First-principles data

* Ru(0001) without adsorbates, one impact of a neutral 25 eV Ar atom, incident at 90° to the surface plane, undeflected path 1.49 Å from one Ru and 1.54 Å from a second, both in the topmost layer, target temperature 0 K, depth increasing inward from the highest host atom: r2SCAN molecular dynamics (remark: one trajectory, not a mean) distance of the incident particle from the nearest target atom 36.4 fs into the simulation 1.75 Å, distance of the incident particle from the nearest target atom 74.8 fs into the simulation 2.62 Å, distance of the incident particle from the nearest target atom 95.2 fs into the simulation 2.84 Å, distance of the incident particle from the nearest target atom 113.2 fs into the simulation 3.14 Å, distance of the incident particle from the nearest target atom 147.4 fs into the simulation 4.06 Å, distance of the incident particle from the nearest target atom 164.4 fs into the simulation 4.60 Å
* Mo(110) without adsorbates, one impact of a neutral 25 eV H atom, 0° off-normal, 0 K slab, initial line of flight 0.87 Å from Mo in the top layer and 0.84 Å from Mo at z = 2.1 Å, depth z positive into the slab from the outermost host atom: r2SCAN molecular dynamics (remark: one trajectory, not a mean; leaves out the loss to the electrons, which may be larger) distance of the incident particle from the nearest target atom 5.6 fs into the simulation 1.60 Å, distance of the incident particle from the nearest target atom 6.5 fs into the simulation 1.45 Å, distance of the incident particle from the nearest target atom 17.6 fs into the simulation 0.81 Å, distance of the incident particle from the nearest target atom 30.5 fs into the simulation 1.04 Å, distance of the incident particle from the nearest target atom 43.9 fs into the simulation 1.17 Å, distance of the incident particle from the nearest target atom 56 fs into the simulation 1.82 Å
* F-terminated Si(100)-(2×1) (one F per dimer atom), one impact of a neutral 5 eV F atom, along the normal, straight-in line passing 1.31 Å from Si (z = −2.5 Å) and 0.63 Å from Si (z = −3.9 Å), z from the top, slab at 0 K, depth convention positive below the host's highest atom: r2SCAN molecular dynamics (remark: one trajectory, not a mean) distance of the incident particle from the nearest target atom 50.8 fs into the simulation 2.47 Å, distance of the incident particle from the nearest target atom 58.3 fs into the simulation 1.94 Å, distance of the incident particle from the nearest target atom 68.8 fs into the simulation 1.50 Å, distance of the incident particle from the nearest target atom 87.8 fs into the simulation 1.49 Å, distance of the incident particle from the nearest target atom 175.2 fs into the simulation 1.65 Å, distance of the incident particle from the nearest target atom 259.2 fs into the simulation 1.51 Å
* clean m-HfO2(-111), one impact of a neutral 25 eV Kr atom, incidence along the surface normal, impact parameter 0.80 Å with respect to O at 1.2 Å depth and 1.59 Å with respect to Hf at 1.2 Å depth, surface temperature 0 K, depth counted downward from the top host atom: r2SCAN molecular dynamics (remark: one trajectory, not a mean) distance of the incident particle from the nearest target atom 48.9 fs into the simulation 1.95 Å, distance of the incident particle from the nearest target atom 69.3 fs into the simulation 2.21 Å, distance of the incident particle from the nearest target atom 138.4 fs into the simulation 2.83 Å, distance of the incident particle from the nearest target atom 186.4 fs into the simulation 2.92 Å, distance of the incident particle from the nearest target atom 234.4 fs into the simulation 3.36 Å, distance of the incident particle from the nearest target atom 280.3 fs into the simulation 3.87 Å
* silanol-bearing (4.9 single SiOH per nm²) α-cristobalite SiO2(101) given 4.9 HCl per nm², one impact of a neutral 50 eV Ar atom, θi = 0°, aimed at a spot 0.1 Å from the highest-lying Si atom, trajectory line 1.42 Å from Cl lying 2.3 Å above the top and 0.07 Å from H lying 0.8 Å above the top, T = 0 K, depth counted down from the host's highest atom, negative above it: r2SCAN molecular dynamics (remark: one trajectory, not a mean) distance of the incident particle from the nearest target atom 0.8 fs into the simulation 3.70 Å, distance of the incident particle from the nearest target atom 5 fs into the simulation 3.11 Å, distance of the incident particle from the nearest target atom 9.2 fs into the simulation 2.56 Å, distance of the incident particle from the nearest target atom 13.4 fs into the simulation 2.08 Å, distance of the incident particle from the nearest target atom 17.7 fs into the simulation 1.81 Å, distance of the incident particle from the nearest target atom 22.4 fs into the simulation 1.87 Å
* bare W(100), one impact of a neutral 25 eV He atom, incident along the normal, on a line that passes 1.16 Å from W at the top and 1.63 Å from W at the top, slab at 0 K, depths below the host's highest atom, negative above it: r2SCAN molecular dynamics (remark: one trajectory, not a mean) distance of the incident particle from the nearest target atom 12.8 fs into the simulation 1.33 Å, distance of the incident particle from the nearest target atom 15.3 fs into the simulation 1.33 Å, distance of the incident particle from the nearest target atom 36 fs into the simulation 1.04 Å, distance of the incident particle from the nearest target atom 60.4 fs into the simulation 1.54 Å, distance of the incident particle from the nearest target atom 124.9 fs into the simulation 1.51 Å, distance of the incident particle from the nearest target atom 247.8 fs into the simulation 1.58 Å
* WS2 monolayer, one impact of a neutral 25 eV Ar atom, 0° incidence (along the surface normal), flight line 0.49 Å from S at the top and 1.42 Å from W 1.6 Å beneath the top, slab temperature 0 K, depth = distance below the highest host atom, negative if above: r2SCAN molecular dynamics (remark: one trajectory, not a mean) distance of the incident particle from the nearest target atom 51.5 fs into the simulation 2.31 Å, distance of the incident particle from the nearest target atom 70.4 fs into the simulation 2.62 Å, distance of the incident particle from the nearest target atom 85.4 fs into the simulation 2.87 Å, distance of the incident particle from the nearest target atom 99 fs into the simulation 3.19 Å, distance of the incident particle from the nearest target atom 112.3 fs into the simulation 3.71 Å